r²SCAN+rVV10//rev-vdW-DF2 gives H adatom on Si-terminated PtSi(011) (b < a < c setting) with 3.8 CH3 nm⁻² preadsorbed (1.58 nm² cell) (remark: the same calculation in rev-vdW-DF2 missed its lab check on clean surfaces) an E_f [reference species: H2(g)] of -0.80 eV and a change in adsorption energy relative to the clean surface (positive = weaker binding) of 0.01 eV.
HSE06 on r²SCAN geometries predicts that a Ga atom (bonded to 4 O; 4.00 Å from the defect) at an O vacancy with one H 4.1 Å away (charge +1; as H on metal; the missing O was bonded to 3 Ga; the metals nearest to the vacant site are Ga at 2.2 Å, Ga at 2.6 Å, Ga at 2.9 Å, Ga at 3.1 Å and Ga at 3.1 Å) in a-In-Ga-O (cation ratio In:Ga = 1:5) (remark: such values missed their lab check; a learned potential made the glass) has a ⁷¹Ga QCC (C_Q) of 12.7 MHz.
HSE06-D3(BJ)//r²SCAN+rVV10 gives the etch step (*O)SiCl3 + HCl(g) → *OH + SiCl4(g) (HCl breaking the last Si-O back bond; once the site has reacted with 2 HCl) on amorphous SiO2 with 4.1 OH per nm² (at the Si that starts bonded to O at 1.61, Cl at 2.01, Cl at 2.03 and Cl at 2.04 Å, whose 1.61 Å bond breaks, 1.45 nm² cell) (remark: one patch of a glass that a learned potential made; one site of one small amorphous model; the surface is metastable, as it has a lower form) a calculated HOMO–LUMO gap of the thin slab before the step, including surface states of 7.50 eV, an energy of the highest occupied state of the initial slab, referenced to vacuum of -9.00 eV, an energy of the lowest unoccupied state of the initial slab, referenced to vacuum of -1.50 eV, a calculated band gap Eg of the thin slab after reaction (surface states included, any gas-phase product removed) of 7.56 eV, a highest occupied energy level of the slab relative to vacuum after the reaction step and removal of any gaseous product of -8.95 eV and a lowest unoccupied orbital energy ε_LUMO of the slab relative to E_vac (post-step, any volatile product removed) of -1.39 eV.
HSE06 on r²SCAN geometries predicts that an O atom (bonded to 3 In; 3.28 Å from the defect) at an O vacancy with one H 2.2 Å away (charge -1; as H on metal; the missing O was bonded to 1 In, 1 Ga and 1 Zn; the metals nearest to the vacant site are In at 1.6 Å, Ga at 1.7 Å, Zn at 2.5 Å, Zn at 2.7 Å and Ga at 3.7 Å) in InGaZnO4 in the amorphous state (remark: such values missed their lab check; a learned potential made the glass; metals trap two of the electrons, and in HSE06 such forms are almost never as stable as charge +1) has a ¹⁷O quadrupolar coupling constant C_Q of 5.85 MHz.